Simulation summary

The (11-20) facet of Co-Pt-Cu compound CoPtCu (space group #156) (d_slab = 6.6 Å) was studied in PBE, where its magnetic moment equals 0.73 μ_B/atom.
The point defect Ga_{Ge} in ScGeSbTe4 (space group #160) (1 out of 4) was studied in rev-vdW-DF2, where its substitution energy equals -0.36 eV.
The (11-20) facet of ordered Mg0.5Cd0.5Se (space group #160) (d_slab = 8.6 Å) was studied in PBEsol, where its computed direct band gap equals 1.945 eV.
Within r2SCAN, the point defect V_{Te}[0] in ordered SnS1.5Te0.5 (space group #166) (24-atom host supercell) is found to have a computed largest energy gap near the Fermi level of 0.339 eV and a computed energy gap between occupied and unoccupied states of 0.339 eV.
Within r2SCAN, N substituting for O in antiperovskite Ca3PbO (space group Pm-3m) (1 in 7) is found to have a computed largest energy gap near the Fermi level of 0.224 eV and a computed energy gap between occupied and unoccupied states of 0.000 eV.
The (100) facet of Ir-Cu-Al compound IrCuAl4 (space group #97) (d_slab = 9.1 Å) was studied in PBE, where its DOS within ~0.2 eV of E_F equals 0.387 states/eV per atom.
Within rVV10, antiperovskite MgCNi3 (remark: doubtful) is found to have a DOS within ~0.4 eV of E_F of 0.667 states/eV per atom.
Within PBEsol, the (001) surface of CaBi2 (space group Cmcm) (11.3 Å film) is found to have a vacuum work function of 3.82 eV.